Simulation summary

HISS predicts that a (10-10) film of Y3Rh2Au3 (about 12 Å thick (on the ordered crystal's own axes), with Ru for the outermost Rh) has a calculated Eg of 0.00 eV. PBEsol gives a (010) slab of orthorhombic Ca2PtAu (Amm2, no. 38) (d_slab = 7.8 Å) a calculated Eg of 0.00 eV. HISS gives a (110) slab of monoclinic Ni2PtF8 (C2/m, no. 12) (d_slab = 10.8 Å) (remark: not the ground state) a calculated Eg of 5.38 eV. PBEsol predicts that tetragonal SrCa3Ag8Al8 (I4mm, no. 107) has a calculated Eg of 0.00 eV. HSE06 predicts that the (101) surface of HfMnAu4 (P4/mmm) (9.6 Å film) has a calculated Eg of 0.00 eV. rVV10 gives a freestanding sheet of monoclinic AgSeO3 (P2_1/m, no. 11) (N = 2 layers) a calculated Eg of 0.00 eV. LDA predicts that a (101) slab of tetragonal TiCuGeSi (P4/nmm, no. 129) (d_slab = 10.0 Å) has a calculated Eg of 0.00 eV. GW (G0W0@r2SCAN) gives orthorhombic AgHS (Aem2, no. 39) a calculated Eg of 3.13 eV. HSE06 gives the (100) surface of Nb2TiMoC4 (I-4m2) (11.0 Å film) a calculated Eg of 0.00 eV. HISS+SOC predicts that a sheet of MgSn2O3 (Pmm2) (2 layers) has a calculated Eg of 2.17 eV. rev-vdW-DF2 predicts that a freestanding sheet of monoclinic NbTi2SnS8 (C2, no. 5) (N = 3 layers) has a calculated Eg of 0.00 eV. BEEF-vdW gives orthorhombic Ca3In3Sn2 (Cmcm, no. 63) a calculated Eg of 0.00 eV.